DFT results

We ran r2SCAN+rVV10 on tetragonal Hf₀.₅Zr₀.₅O₂ in P42/nmc with Sr at 3.12% of the cation sites, compensating O vacancies at 1.56% and non-compensating O vacancies at 1.56% of the O sites (cell and ions relaxed to zero stress, single Zr₁₆Hf₁₅SrO₆₂ SQS cell) (remark: not checked against measurements; the tetragonal cell is distorted, and is tetragonal only on average) and found that its Hill bulk modulus, B_H is 205 GPa and its polycrystalline shear modulus in the Hill approximation is 80 GPa.